Computed values

Mg at the Σ3 (112)[1-10] symmetric tilt grain boundary in fcc Ir, substituting for Ir, 2.76 solute atoms per nm² by LAK + Landauer transport (remark: the same calculation in r2SCAN missed its lab check on pure metals' clean boundaries; may not be converged) => solute-induced increase in specific grain boundary resistance 0.214 fΩ m², specific resistance 0.817 fΩ m², average reflection probability R 61.7 %, ballistic Landauer conductance per unit area 0.7548 ×10¹⁵ S/m²
O vacancy in amorphous In-Ga-Sn-Zn oxide (In:Ga:Sn:Zn = 2:1:1:2), averaged across sites, E_F at the CBM, relative to half the O₂ energy by DFT-r2SCAN (remark: a learned potential made the glass; not checked against measurements) => formation energy of the defect in the +2 charge state 2.58 eV
one-layer-thick 2D WSe₂, one impact of a neutral 50 eV Ar atom, normally incident on a substrate at 0 K, aimed 0.1 Å off the center of the widest hollow among the outermost atoms, along a line 1.81 and 1.94 Å from two top-layer selenium atoms, depths from the outermost substrate atom, negative on the vacuum side by r²SCAN molecular dynamics (remark: one trajectory, not a mean) => projectile depth after 23 fs -0.19 angstrom, projectile depth after 28.7 fs 0.46 angstrom, projectile depth after 40.7 fs 1.75 angstrom, projectile depth after 61.7 fs 3.69 angstrom, projectile depth after 80.5 fs 5.65 angstrom, projectile depth after 92.2 fs 6.95 angstrom
TiB₂ (No. 191), hafnium diffusion via vacancies, substituting for Ti, as a complex with a vacant Ti site by DFT-r2SCAN => Bader charge of Hf in the lowest-energy configuration 1.73 e, m_Hf, lowest-energy state 0 Bohr magnetons, relaxation volume in the lowest-energy state 2.6 Å³, shortest Hf-B distance in the lowest-energy state 2.41 angstrom, shortest Hf-Ti distance in the lowest-energy state 3.03 angstrom
Fe on Zr's site in free-standing monolayer 1T-ZrSe2 by rev-vdW-DF2 (remark: depends on the cell's size; not checked against measurements) => formation energy when neutral (from bcc Fe and hcp Zr) 4.65 eV
amorphous InGaO_x (In/Ga = 2/1), O atom (bonded to 2 In and 1 Ga; 2.74 Å from the defect) at an O vacancy (charge +2; the missing O was bonded to 2 In and 1 Ga; nearest metals In at 2.2 Å, In at 2.2 Å, Ga at 2.9 Å, In at 3.1 Å and Ga at 3.2 Å) by DFT-r2SCAN (remark: not checked against measurements; a learned potential made the glass; without the cell's charged background, about 0.2 eV higher per unit of positive charge; with the core hole its sign may differ) => initial-state O 1s core-level shift (CLS) from the mean O binding energy in the defect-free film 0.18 eV, initial-state contribution to the O 1s binding energy shift, referenced to the same atom with no defect present 0.09 eV
zircon-type HfSiO₄, P_Si-V_O complex, charge +1, atom: O with 1 P at 1.60 Å and 2 Hf at 2.27 Å, 1.6 Å from the defect by HSE06 ΔSCF on r²SCAN geometries (remark: such values missed their lab check) => ΔBE(O 1s) vs. defect-free bulk 0.62 eV
gaseous GeF4(OH2), name: aquatetrafluorogermanium by binary-encounter-Bethe (BEB) theory on G0W0 levels//ωB97X-D3(BJ) (remark: this method missed its lab check) => σ_max (total electron-impact ionization) 9.53 Å²
α-cristobalite SiO₂(101) surface with 4.9 single silanol groups per nm², band of the antisymmetric N-C stretch of CH3 bonded to N (mixed with the rock of CH3 bonded to N; the 2nd highest in wavenumber of 3 such; one mode per cell) at the reacting site after the step Hf-O-H* + SiH(NMe2)3 → Hf-O-SiH(NMe2)2* + HNMe2 (earlier: HfCl4 binds at O-H and loses Cl as HCl, then H2O replaces the grafted group's Cl with OH, releasing HCl (three times)), in-plane cell area of 1.6 nm² by r²SCAN+rVV10 (remark: the product may have lower forms) => avg. bond length (stretching bonds) 1.474 angstrom, longitudinal interatomic force constant (Cartesian IFC) of the bond 18.1 eV/Å², relative contribution of the named vibration to the band 58 %
gas-phase protolysis YCp3 + HI → YCp2I + CpH by ωB97M-V//ωB97X-D3(BJ) (remark: this method missed its lab check on transition metals' reaction enthalpies) => heat of reaction ΔH at 298 K -45.3 kJ mol⁻¹, ΔG_rxn (100 °C, 1 bar) -67.7 kJ mol⁻¹, ΔG_rxn (200 °C, 1 bar) -73.0 kJ mol⁻¹, ΔG_rxn (300 °C, 1 bar) -77.9 kJ mol⁻¹, ΔG_rxn (400 °C, 1 bar) -82.7 kJ mol⁻¹
Al–amidinate cleavage in adsorbed [MeC(NMe)2]AlCl yielding surface-bound AlCl and MeC(NMe)2 fragments on Al/Ru-terminated RuAl(110), Me-amd: N,N'-dimethylacetamidinate by harmonic transition-state theory on RPBE//rev-vdW-DF2 => log10 of the forward rate constant in s⁻¹ at 200 °C 5.9, log10 of the forward rate constant in s⁻¹ at 300 °C 6.8, log10 of the forward rate constant in s⁻¹ at 400 °C 7.4, log10 of the reverse rate coefficient in s⁻¹ per surface site at 300 °C, for unit coverages of the reacting species 7.4
SiIN(CH3)2 adsorbed on Mo/Si-terminated tetragonal MoSi2(110) by optB88-vdW//rev-vdW-DF2 (remark: the same calculation in rev-vdW-DF2 missed its lab check; an adsorbate has partly split; some starts fell apart, so it may be short-lived) => formation energy with respect to gaseous CH₄, NH₃, SiH₄, HI and H₂ -1.19 eV
gas-phase oxygen atom transfer (OAT) reaction of RhH(CO)₃ with N₂O forming RhH(O)(CO)₃ and N₂ by ωB97X-D3(BJ) (remark: a species has a lower, rearranged form) => new Rh–O bond length in the first product 1.81 angstrom, Mayer bond order (MBO) of the newly formed Rh–O bond in the first product 1.42, q_Hirshfeld(Rh) in product 1 0.31 e
monoclinic HfO2 (P21/c), Y on Hf's site next to Zr on Hf's site, charge 0, spin 1/2, about C1 symmetry, nucleus: O with 1 Zr at 1.99 Å, 1 Hf at 2.10 Å and 1 Y at 2.16 Å, 2.9 Å from the atom with the most spin by DFT-HSE06 => ¹⁷O principal hyperfine coupling constant (smallest in magnitude) -0.39 MHz, ¹⁷O A-tensor eigenvalue of intermediate magnitude -0.65 MHz, largest-magnitude principal value of the ¹⁷O hyperfine tensor -13.2 MHz, core contribution to the ¹⁷O Fermi contact term 3.42 MHz
orthorhombic (Pca2_1) HfO₂(111) ferroelectric capacitor with Ru(0001) electrodes at zero bias, 6 cation planes thick, hcp Ru strained to fit the film, abrupt single-domain model, polarization counted from cubic fluorite, with 1/2 O removed for each outermost cation at its top interface, polarized toward the top interface by PBEsol on r²SCAN+rVV10 geometries (remark: the same calculation in HSE06 missed its lab check) => electron Schottky barrier height with polarization pointing away from the interface 1.73 eV, electron Schottky barrier height with polarization pointing toward the interface 1.58 eV, hole Schottky barrier height with polarization pointing away from the interface 2.61 eV, hole barrier Φ_h at the interface with positive bound polarization charge 2.77 eV
initially bare 4H-SiC(11-20) after adsorption of 22.4 O per nm², surface area of 1.07 nm² per cell by RPBE//r²SCAN+rVV10 (remark: a lower structure may exist; a rebuilt layer, which a real surface needn't reach; r2SCAN+rVV10 missed its lab check on level shifts) => modification-induced vacuum level shift, measured against the potential deep inside the slab 1.38 eV
IrO2 (P42/mnm), Co on Ir's site, rich limits set by the pure elements or spontaneous vacancies, ignoring other compounds by DFT-r2SCAN (remark: not checked against measurements) => defect formation energy of dissolved Co, Ir-rich chemical potentials, bulk Co reference -0.70 eV, defect formation energy of dissolved Co, O-rich chemical potentials, bulk Co reference -3.56 eV
bare In₀.₅Ga₀.₅As (110) substrate, N atom (bonded to 2 H and N, and to Ga of the surface) of intact adsorbed N2H4, at a coverage of 0.69/nm² by HSE06 ΔSCF on r²SCAN+rVV10 geometries (remark: its lab check passed, but had no case like this; the alloy is an ordered stand-in) => N 1s core ionization energy (relative to the vacuum level of the surface with no adsorbate, calibrated using one experimental peak) 405.73 eV
wurtzite GaN (P63mc), As on N's site next to Li on Ga's site, in its lowest form at each charge by DFT-HSE06 (remark: not checked against measurements) => V_rel (q = 0) 9.6 Å³, slope of the defect formation energy versus biaxial strain in the (001) plane (tensile positive) for charge state 0 -56 meV/%, dE_f/dε for uniaxial stress ∥ [100] (ε > 0 in tension, q = 0, min. over orientations) -98 meV/%, maximum ∂E_form/∂ε over orientations, uniaxial tension along [100] with lateral relaxation, charge state 0 127 meV/%
amorphous GaZnO_x (Ga/Zn = 2/1), Zn atom (bonded to 3 O at 1.90 to 1.94 Å), quenched structure 3, no defects by DFT-r2SCAN (remark: such values missed their lab check; a learned potential made the glass) => ⁶⁷Zn NMR quadrupolar coupling parameter C_Q 48.9 MHz, quadrupolar asymmetry 0.34
amorphous In-Ga-Zn oxide (In:Ga:Zn = 3:2:1), In atom (with a share of the trapped electrons; neighbours O at 2.10, 2.16, 2.25 and 2.35 Å; nearest metal In at 2.94 Å; 1.9 Å from the defect) at an O vacancy with one H 2.4 Å away (charge -1; as H on metal; the missing O was bonded to 1 In, 1 Ga and 2 Zn; the metals nearest to the vacant site are In at 1.7 Å, In at 1.9 Å, Ga at 2.5 Å, In at 2.5 Å and In at 3.4 Å) by r²SCAN ΔSCF (remark: not checked against measurements; a learned potential made the glass; it may ionize in a larger cell; metals trap two of the electrons, and in HSE06 such forms are almost never as stable as charge +1; without the cell's charged background, about 0.2 eV higher per unit of positive charge) => In 3d BE shift vs. mean In BE of the defect-free film -0.70 eV
the gas-phase ligand exchange Ta(CH3)3Cl2 + Zn(C2H5)2 → Ta(C2H5)(CH3)2Cl2 + Zn(C2H5)(CH3) by r²SCAN-D4//ωB97X-D3(BJ) (remark: not checked against measurements; DFT didn't confirm the whole path) => enthalpy of the singlet transition state for step 2 of 2 relative to the separated reactants at 298 K 18.2 kJ mol⁻¹
molybdenum (110) (clean starting surface, added chlorine coverage 4.8 nm⁻²), recoil ejection of Mo from the surface, surface-normal outward recoil, E_r = 9.989 eV, Mo with 10 Mo-Mo / 2 Mo-Cl bonds to the surface, 1.82 Å below the topmost atom, lateral cell 0.84 nm², 0 K, one trajectory by r²SCAN molecular dynamics => m(Mo) within the atomic spheres at t = 13.31 fs 0.00 Bohr magnetons, m(Mo) within the atomic spheres at t = 25.01 fs 1.72 Bohr magnetons, m(Mo) within the atomic spheres at t = 42.11 fs 2.98 Bohr magnetons, m(Mo) within the atomic spheres at t = 62.17 fs 3.86 Bohr magnetons, m(Mo) within the atomic spheres at t = 85.78 fs 4.22 Bohr magnetons, m(Mo) within the atomic spheres at t = 112.5 fs 4.38 Bohr magnetons
H₂SO₄-mediated Al–N bond scission in the AlN model cluster Al(OH)₂(H₂O)-NHAl(OH)₂(H₂O) in water, reactants plus 3 explicit H2O, preformed etchant complex conc. 1 M, incoming group attaches to the metal first by ωB97M-V/SMD//B3LYP-D4 (remark: this method missed its lab check; includes the metal's uptake of water; the metal may hold too few waters; forms with a further bridge, which can be much lower, were left out) => electronic energy of the pre-reaction complex with respect to the separated reactants -165.0 kJ mol⁻¹, ΔE‡_el (separated reactants → TS1, Al-O bond formation) -132.3 kJ mol⁻¹, electronic energy of TS2 (Al-N bond cleavage and H transfer) relative to the separated reactants -92.2 kJ mol⁻¹, electronic energy change from the isolated reactants to the product complex -221.6 kJ mol⁻¹
single Mn adatom on clean TaC(100) by transition-state theory on RPBE with r²SCAN+rVV10's prefactor (remark: the same calculation in r2SCAN+rVV10 missed its lab check on barriers) => jump rate per path along the easiest diffusion direction at 25 °C 8.5e+08 s⁻¹, jump rate per path along the easiest diffusion direction at 100 °C 3.3e+09 s⁻¹, jump rate per path along the easiest diffusion direction at 250 °C 1.6e+10 s⁻¹, jump rate per path along the easiest diffusion direction at 400 °C 3.8e+10 s⁻¹
(111) surface of germanium with every outermost atom terminated by a single hydrogen atom, etch step (*Ge)GeH3 + HF(g) + H2O(g) → *GeH + GeH3F(g) + H2O(g) (HF breaking the last Ge-Ge back bond, with H2O as the proton's relay), simulation cell of 1.25 nm² by transition-state theory on RPBE//r²SCAN+rVV10 (remark: r2SCAN+rVV10 missed its lab check on barriers) => base-10 logarithm of the first-order rate constant in s⁻¹ for reaction of the adsorbed reactant at 25 °C -16.5
gallium dangling bond back-bonded to three N atoms with an F atom added, near the interface of SiO₂ on the polar faces of Al₀.₂₅Ga₀.₇₅N, 0.5 Å into Al₀.₂₅Ga₀.₇₅N from its metal-face (0001) plane, which forms interface 1 with SiO₂ by DFT-HSE06 (remark: one site in one model; the site was built around H, so may be tight; a lower structure may be missing; the passivant doesn't stay bonded at the defect; the defect moves or rebonds away from this site; not checked against measurements) => binding energy of F relative to an interstitial F 4.8 Å into the Al₀.₂₅Ga₀.₇₅N, E_F at the VBM of Al₀.₂₅Ga₀.₇₅N (positive = bound) 4.15 eV
Sc in place of one Co atom 3.0 Å below the Co/Si-terminated CoSi(100) surface by RPBE on rescaled rev-vdW-DF2 geometries (remark: the same calculation in rev-vdW-DF2 missed its lab check on pure metals) => E_segr from a like site at 4.3 Å depth to this site (negative if exothermic) -0.79 eV
the gas-phase dissociation BMe2(hfac)⁻ → BMe2 + hfac⁻, hfac: hexafluoroacetylacetonato by ωB97M-V//ωB97X-D3(BJ) (remark: not checked against measurements) => energy of dissociation at 0 K 3.94 eV
Ti_i in amorphous Si₃N₄, ensemble mean over amorphous models, lowest-energy site in each by DFT-r2SCAN (remark: not checked against measurements; a learned potential made the glass; the guest binds to a flaw of the glass in some cells; charge or spin leaves the guest in some cells) => transition level ε(+2/+3) measured from the VBM 0.90 eV, transition level ε(+1/+2) measured from the VBM 1.22 eV
amorphous InZnO_x (In/Zn = 1/2), Zn atom (bonded to 4 O; to 5 O without the defect; 3.36 Å from the defect) at an O vacancy (charge +2; the missing O was bonded to 2 In and 1 Zn; nearest metals In at 2.1 Å, Zn at 2.2 Å, In at 2.3 Å, Zn at 2.6 Å and Zn at 3.2 Å) by LAK on r²SCAN geometries (remark: such values missed their lab check; a learned potential made the glass; the sign means little, as η is near 1) => ⁶⁷Zn NMR quadrupolar coupling parameter C_Q 16.8 MHz
β-Si3N4(10-10) with 4.5 NH2 and 4.5 NH per nm², Cl atom (bonded to Zr; accepting an H bond from N; one of 2 alike) of intact adsorbed ZrCl4, coverage 0.76 per nm² by r²SCAN ΔSCF on r²SCAN+rVV10 geometries (remark: not checked against measurements) => E_B(Cl 2p3/2) − E_B(Cl 2p3/2, Cl bonded to Zr in ZrCl₄ gas) -3.28 eV, Cl 2p3/2 binding-energy shift excluding final-state relaxation, relative to Cl bound to Zr in gaseous ZrCl₄ -2.19 eV, Cl 2p3/2 core-level shift minus its initial-state part, relative to Cl bonded to Zr in gas-phase ZrCl₄ -1.09 eV